Simulation summary

| compound | space group | case | theory | remark | result |
|---|---|---|---|---|---|
| MgIr2 | P63/mmc | after r2SCAN structural relaxation | PBEsol + Boltzmann transport with a constant mean free path | the same calculation in r2SCAN missed its lab check | normal Hall coefficient at 295 K (low field along a, negative for n-type conduction) 2.60 ×10⁻¹⁰ m³/C; ordinary part of the weak-field Hall coefficient at 295 K for H//c (R_H < 0 if electron-like) 2.31 ×10⁻¹⁰ m³/C; orientation-averaged normal Hall coefficient at 295 K (low field, negative for n-type conduction) 2.50 ×10⁻¹⁰ m³/C |
| ring-C6 adsorbed on Si-terminated Mo3Si(110) | - | ring-C6: a ring of bare carbon atoms | rev-vdW-DF2 | this method missed its lab check | reaction energy of formation from gaseous CH4 and gaseous H2 11.20 eV |
| an O vacancy with added F near the interface of amorphous Al2O3 on amorphous SiO2 | - | 0.6 Å into the amorphous Al2O3 from interface 1 | TASK | one site in one model; includes a wider rearrangement of the stack; an unsure charge correction; the same calculation in HSE06 missed its lab check | thermodynamic charge-state transition energy (+1/-1) measured from the valence band top of amorphous Al2O3 4.21 eV |
| Al3Sc | Pm-3m | unsupported (100) film with a thickness of 0.61 nm, made, conduction along [011] at 300 K, 3 layers of atoms, each face ending in aluminum | PBEsol on rescaled r²SCAN geometries | not checked against measurements | width-normalized ballistic conductance 5.57 G₀/nm; G_ballistic/A 0.706 ×10¹⁵ S/m²; ballistic G/A as a fraction of the bulk value 1.23; (σ/τ)/(σ/τ)_bulk at equal constant τ 0.854 |
| CH2* -> CH* + H* on PtSi(011) with Si termination, in the b < a < c setting | - | - | harmonic transition-state theory on RPBE//rev-vdW-DF2 | the surface itself rearranges | log10(k_rev/s⁻¹) at 300 °C, per site at unit coverages 1.8 |
| zinc-blende BP | F-43m | Ti on B's site | r²SCAN with HSE06 band edges + a polaron self-interaction correction | less sure for a partly filled d or f shell; this method missed its lab check | ε(+/0) − E_v 1.28 eV; E_c − ε(+/0) 0.68 eV |
| the gas-phase dissociative electron attachment e⁻ + TeOF2 → TeF2⁻ + O | - | - | B2GP-PLYP-D3(BJ)//ωB97X-D3(BJ) | not checked against measurements | thermochemical onset at 0 K 2.06 eV |
| the gas-phase dissociative ionization e⁻ + InMeCl → InMe + Cl⁺ + 2 e⁻ | - | - | CCSD(T)//ωB97X-D3(BJ) | not checked against measurements | thermochemical onset at 0 K 15.58 eV |
| F-modified H-Si(111) (originally one H on each top Si, 0.9 F/nm² in place of H) | - | recoil ejection of F from the surface, individual trajectory of fluorine recoiling perpendicularly outward from the very top of the slab, initial kinetic energy 6.639 eV, 1 F–Si bond to the surface, 0 K, 1.15 nm² cell | r²SCAN molecular dynamics | - | E_kin,⊥ of the F atom at 6.88 fs 5.00 eV; E_kin,⊥ of the F atom at 15.17 fs 3.19 eV; E_kin,⊥ of the F atom at 24.17 fs 2.06 eV; E_kin,⊥ of the F atom at 36.17 fs 1.37 eV; E_kin,⊥ of the F atom at 51.17 fs 1.04 eV |
| one Au adatom on unsupported graphene with a four-atom hole (a C and its three first neighbours) whose 6 dangling bonds are each passivated by one H | - | - | HSE06+rVV10 on r²SCAN+rVV10 geometries | not checked against measurements; the highest hop lies on one face, not in the crossing | energy barrier for passing through the monolayer from the landing site 1.39 eV |
| InGaZnO4 | P2/m | pair made of a H interstitial and a vacancy on the Ga sublattice, ordered cation arrangement, net magnetization 1 μB (q = +1), 0 μB (q = 0) | DFT (r2SCAN) | one charge is never the lowest (negative U); the spin is unsure | ΔQ (+1/0) 3.38 amu^½ Å; maximum displacement of any atom between the q = +1 and q = 0 geometries 0.28 Å |
| OH-terminated α-cristobalite SiO2(101) bearing 4.9 single Si–OH groups per square nanometer | - | C atom (in a molecule with no bond to the surface; bonded to 3 H and C; one of 6 alike) of intact adsorbed 2,2,6,6-tetramethyl-3,5-heptanedione (enol), surface coverage 0.61 nm⁻² | HSE06 ΔSCF on r²SCAN+rVV10 geometries | not checked against measurements | core-level C 1s binding-energy shift (relative to C bonded to 3 H and C in gaseous Hthd, 1.54 Å from its heavy neighbour) -0.16 eV |
| gas-phase reaction Ti(OMe)4(C2H4) → Ti(OMe)4 + C2H4 | - | - | CCSD(T)//PBE0-D3(BJ) | not checked against measurements; a ligand is only loosely held | bond dissociation energy at 298 K (as an enthalpy) 11.5 kJ mol⁻¹ |
| the gas-phase ion-pair formation e⁻ + CoF2 → CoF⁺ + F⁻ + e⁻ | - | - | r²SCAN-D4//ωB97X-D3(BJ) | not checked against measurements | thermochemical onset at 0 K 10.83 eV |
| amorphous In-Ga-Zn-O (In:Ga:Zn = 2:2:1) | - | Ga atom (bonded to 4 O; 2.70 Å from the defect) at interstitial H (charge +1; as a hydroxyl; nearest metals In at 2.4 Å, In at 2.6 Å, Ga at 2.7 Å, In at 3.1 Å and In at 3.3 Å) | HSE06 on r²SCAN geometries | such values missed their lab check; a learned potential made the glass; includes a lasting rearrangement of the glass | ⁷¹Ga quadrupole coupling C_Q (eQV_zz/h) 13.8 MHz |
| freestanding ZrO2 membrane with (001) faces and 6 cation layers, derived from the polar oIII polymorph (Pca2_1) | - | polar c axis, 1 O replaced by NH per 27 Å² cell on each surface, faces labeled by the as-cut polarization | PBEsol on r²SCAN+rVV10 geometries | not checked against measurements | parent bulk phase energy with the monoclinic (P21/c) bulk set to zero 52.3 meV per cation |
| isolated neutral Mo–Xe diatomic system | - | lowest state found, head-on (180° c.m. scattering), c.m. energies | scalar-relativistic Hartree-Fock | not checked against measurements | distance of closest approach at 1 eV 2.732 Å; distance of closest approach at 3 eV 2.334 Å; distance of closest approach at 10 eV 1.957 Å; distance of closest approach at 30 eV 1.620 Å; distance of closest approach at 100 eV 1.282 Å; distance of closest approach at 300 eV 0.989 Å |
| chlorine at the coincidence-lattice interface between the (111) face of Rh and the (0001) face of Ti | - | solute coverage 1 atom per 1.00 nm², 16:13 coincidence cell, 13.9° rotation, Ti strained 1.6% and 1.6% | DFT (r2SCAN) | this method missed its lab check; an idealized interface, with no sites tried inside the Ti; a lower, rearranged form isn't counted; the conductor would break within itself first | Δ(2γ_int) per solute atom in the Rice-Wang model, solute on the Rh fracture surface (negative = embrittling) -4.15 eV; change in ideal work of separation per area, solute remaining on the Rh surface -0.66 J/m² |
| amorphous In-Zn oxide (In:Zn = 1:5) | - | In atom (neighbours O at 2.04, 2.09, 2.11, 2.26 and 2.28 Å; nearest metal Zn at 3.05 Å; 4.78 Å from the defect) at an O vacancy holding two H (charge +1; as two H on metals; the missing O was bonded to 4 Zn; nearest metals Zn at 1.8 Å, Zn at 1.9 Å, Zn at 2.3 Å, Zn at 2.4 Å and Zn at 3.1 Å) | LAK on r²SCAN geometries | a learned potential made the glass; the structure isn't a minimum in HSE06; the isotropic part lacks core polarization; this form is never the stable one in HSE06 | ¹¹⁵In Fermi contact hyperfine coupling -37.9 MHz; ¹¹⁵In A-tensor principal value (smallest by absolute value) -36.0 MHz; principal hyperfine parameter A_ii of ¹¹⁵In (second largest in magnitude) -38.5 MHz; largest-magnitude eigenvalue of the In-115 hyperfine matrix -39.2 MHz |
| substitutional Zn on the Ge site in a freestanding puckered GeS monolayer | - | - | dielectric-dependent range-separated hybrid r²SCAN | a charge is only barely stable | lowest-energy charge state for a mid-gap Fermi level 0.00 e; stable charge state, max. 0.00 e; most negative stable charge state -1 e |
| gas-phase dissociative electron attachment e⁻ + Nb(OMe)3 → Nb(OMe)2⁻ + OCH3 | - | - | PBE0-D3(BJ)//ωB97X-D3(BJ) | not checked against measurements | thermochemical onset at 0 K 3.45 eV |
| Si0.5Ge0.5(100)-(2×1), with one H on each dimer atom | - | etch step (*Si)GeF3 + HF(g) → *SiH + GeF4(g) (HF breaking the last Ge-Si back bond; once the site has reacted with 2 HF), at a site where one Ge atom starts bonded to F at 1.72, F at 1.74, F at 1.74, Si at 2.39 Å, 1.22 nm² cell | RPBE//r²SCAN+rVV10 | r2SCAN+rVV10 missed its lab check on barriers; a lower path may exist; one random arrangement of the alloy | activation energy from the adsorbed state 2.06 eV; energy of the TS referenced to the separated reactants 1.97 eV; transition-state energy relative to the adsorbed products 1.92 eV |
| Ru(CH2CHCHCH2)* + O* → Ru(CH2CHCHCH)* + OH* on Ru(10-11) | - | - | optB88-vdW//rev-vdW-DF2 | this method puts whole depositions too far uphill | ΔE_rxn (species adsorbed separately) 0.36 eV |
| fifth intermediate in the aqueous cleavage of the Si-O bond of SiF3-OAs(OH)2 (a cluster model of arsenic-doped oxide) by HF2⁻ | - | 3 further explicit waters, etchant at 1 mol/L, associative path; at this point: adduct | ωB97M-V/SMD//B3LYP-D4 | - | Wiberg bond index (WBI) for the Si-O bond to the departing group 0.41; IAO-derived charge of the silicon center 1.99 e; leaving-oxygen IAO charge -0.77 e |
| gaseous CF3CF2CHF2⁺ | - | doublet, cation of: 1,1,1,2,2,3,3-heptafluoropropane | ωB97X-D3(BJ) | - | shortest C–F bond length 1.277 Å; longest bonded C–F distance 1.325 Å; C–H bond length 1.096 Å; smallest carbon-carbon bond distance 1.576 Å; max. bond length d(C-C) 2.076 Å |
| SiO2 on the (0001) and (000-1) surfaces of 4H-SiC | - | Si atom (bonded to 3 O at 1.61 to 1.62 Å and 1 C at 1.88 Å; 1.2 Å into the amorphous SiO2 from the interface at the C face (000-1) of 4H-SiC) in a stack | r²SCAN ΔSCF on HSE06 geometries | atoms' shifts narrowly missed their lab check; one small model of the interface; the frozen core made Si's shifts 12% too large in test molecules; includes this model's interface dipole | ΔBE(Si 2p) vs. the 4H-SiC interior mean 1.78 eV |
| gaseous [In(CF3)3]2 | - | - | PBE0-D3(BJ) | - | shortest In-C bond length (center to ligand) 2.208 Å; longest In-C bond length, centre to ligand 2.245 Å; q(In) of the central atom, IAO 0.82 e; Bader partial charge on the In centre 1.40 e; spacing between the two central atoms 4.469 Å |
| Si/Ti-terminated FeB-type TiSi(001) with a flat, clean surface | - | cut with its top layer 1.13 Å above the next (Si/Ti) layer, primitive surface cell | LAK + Boltzmann transport | the same calculation in r2SCAN missed its lab check on pure metals | non-specularity 1 − p of electron scattering (0 if specular) 0.212; resistivity increase due to surface scattering times film thickness, per surface, for thick films, averaged over the direction of current flow 11.27 μΩ cm nm; Δρ·d per surface, thick-film limit, I ∥ [010] 10.44 μΩ cm nm; Δρ·d per surface, thick-film limit, I ∥ [100] 12.10 μΩ cm nm; fraction of drift momentum lost in electron scattering, 1 - p, before relaxation (0 if specular) 0.216; fully diffuse value of one surface's contribution to (ρ − ρ_0)d in a thick film 53.24 μΩ cm nm |
| NbRh | Pmma | r²SCAN geometry, b < c < a setting | LAK | - | Sharvin conductance per unit area through the (111) plane 1.02 ×10¹⁵ S/m² |
| gaseous Mo(CO)2(CNMe) | - | name: dicarbonyl(methyl isocyanide)molybdenum | binary-encounter-Bethe (BEB) theory on Hartree-Fock orbitals with an ωB97M-V threshold | not checked against measurements; Hartree-Fock's electronic state may differ from DFT's | ⟨σ_ion v⟩ for Maxwellian electrons at kT_e = 2 eV 1.7e-15 m³/s; ⟨σ_ion v⟩ for Maxwellian electrons at kT_e = 3 eV 8.1e-15 m³/s; ⟨σ_ion v⟩ for Maxwellian electrons at kT_e = 5 eV 3.5e-14 m³/s; ⟨σ_ion v⟩ for Maxwellian electrons at kT_e = 10 eV 1.4e-13 m³/s |
| amorphous In-Ga-Zn oxide (In:Ga:Zn = 2:1:3) | - | O atom (bonded to 1 In, 1 Ga and 2 Zn at 1.87 to 2.15 Å), defect-free, quenched sample 2 | HSE06 on r²SCAN geometries | such values missed their lab check; a learned potential made the glass | C_Q (e²qQ/h) of ¹⁷O 2.32 MHz |
| Hf_Si defect in the topmost plane of the Si-terminated (011) surface of IrSi | - | indices refer to a cell with b < a < c | rev-vdW-DF2 | this method missed its lab check on pure metals; reference state: a whole plane shifted sideways, so it may depend on the slab's size | energy of segregation from the corresponding site 4.5 Å deep to this site (negative if favorable) -0.28 eV |